First-principles data

## La3SnO6 (Cmc21, #36)
r2SCAN meta-GGA results
electronic DOS at the Fermi energy: 0.078 per eV per atom

## YMn2PN (Cmcm, #63)
r2SCAN meta-GGA results
electronic DOS at the Fermi energy: 0.42 per eV per atom

## hexagonal PuAl3 (P63/mmc)
r2SCAN meta-GGA results
electronic DOS at the Fermi energy: 0.80 per eV per atom

## ZrTiCu2Sn4 (P4mm)
r2SCAN meta-GGA results
electronic DOS at the Fermi energy: 0.57 per eV per atom

## inverse perovskite Tm3InN
r2SCAN meta-GGA results
electronic DOS at the Fermi energy: 0.37 per eV per atom

## LaRhGe2Si (I4mm)
r2SCAN meta-GGA results
electronic DOS at the Fermi energy: 0.33 per eV per atom

## HfZrC (P3m1, #156)
r2SCAN meta-GGA results
electronic DOS at the Fermi energy: 0.53 per eV per atom

## ScSn5 (Cmmm, #65)
r2SCAN meta-GGA results
electronic DOS at the Fermi energy: 0.59 per eV per atom